DFT results

The reaction N-H* + MoF6 → N-MoF5* + HF on AlN(0001), with NH2 on three in four of the top Al atoms and NH3 on the rest (1.00 nm² cell) was studied in r2SCAN+rVV10 (remark: this method missed its lab check on barriers; a lower path may exist; a proton moves first, over the path's highest saddle; other bonds change too; the polar slab has an unscreened field), where its transition-state energy (relative to the separated reactants, after a proton's move) equals -1.06 eV.

Within r2SCAN+rVV10, the reaction Si-O + H2O → Si-OH + H-O of one molecule with one Si-O bond in MgSiO3 in non-crystalline form (at a typical Si–O–Si linkage of 122°, breaking bond 1.62 Å, target Si bonded to 4 O, leaving O to 2 Si) (remark: barely checked against measurements; a learned potential made the glass; other bonds change too; probably about 0.2 eV too low, to judge by coupled cluster on molecules; the search is unsure in glasses with a metal; the highest of 2 saddles; the attacked bond doesn't fully break) is found to have a barrier height ΔE‡ relative to the infinitely separated molecule and glass of 0.78 eV.

Within r2SCAN+rVV10, the reaction O-H* + Mo(NtBu)2(NMe2)2 → O-Mo(NtBu)(NHtBu)(NMe2)2* (Mo(NtBu)2(NMe2)2 = bis(tert-butylimido)bis(dimethylamido)molybdenum) on amorphous Al2O3 with 7.2×10¹⁴ OH/cm² (2.22 nm² surface unit cell) (remark: this method missed its lab check on barriers; a lower path may exist; a proton moves first, over the path's highest saddle; one patch of a glass that a learned potential made; the slab has a lower form) is found to have a transition-state energy (relative to the separated reactants, after a proton's move) of -1.74 eV and a transition-state energy of a proton's move on adsorption (relative to the separated reactants) of -1.51 eV.

The reaction RuCpEt(CO)2 → Ru(C5H5)Et(CO)* + CO (RuCpEt(CO)2 = dicarbonyl(cyclopentadienyl)(ethyl)ruthenium) at a full inhibitor layer of bis(dimethylamino)dimethylsilane (bound by SiMe2(NMe2)2 + H* → SiC4H12N* + C2H7N; 0.7 per nm²) on methylated a-SiO2 slab modeling SiOCH, bearing 2.8 Si-CH3 groups and 1.4 OH groups per nm² (1.45 nm² surface unit cell) was studied in optB88-vdW//r2SCAN+rVV10 (remark: not checked against measurements; from a constrained structure, not a true saddle; one patch of a glass that a learned potential made; the slab may have a lower form), where its ETS − E(separated reactants) equals 1.97 eV, its barrier height measured from the adsorbed state equals 2.85 eV and its shift of the transition-state energy by the inhibitor, inhibited less uninhibited surface, each at its best site equals 0.86 eV.